First-principles data

BEEF-vdW on rescaled rev-vdW-DF2 geometries gives a layer of atomic N on the ferromagnetic Ni(111) surface (4.2 N atoms/nm²) (remark: the same calculation in rev-vdW-DF2 missed its lab check on pure metals) a ⟨E_ads⟩ per N, reference NH3(g) − 3/2 H2(g), negative if exothermic of 0.85 eV.